Simulation summary

r²SCAN on HSE06 geometries predicts that an O_N-Si_B pair in h-boron nitride (at the measured lattice, charge +1, spin 1/2, about Cs symmetry, nucleus: B with 3 N at 1.42 to 1.47 Å, 2.65 Å from the atom with the most spin, mean of 2 alike) has a quadrupole coupling eQVzz/h of ¹¹B of 3.72 MHz and a net spin on the atom (in its Voronoi cell) of 0.005 electrons.